| Formula | Case | Functional | Remark | Bond length N-N [Å] | Bond length N-Pt (to the surface) [Å] | Height above the adsorbate-free surface's top heavy atom [Å] |
|---|---|---|---|---|---|---|
| bare Pt(111) slab | N atom (in N2; bonded to N, and to Pt of the surface) of reacted N2O (split into N2 (on Pt) and O (on Pt)), θ = 0.94 nm⁻² | r2SCAN+rVV10 | other products may be lower | 1.10 | 1.96 | 2.1 |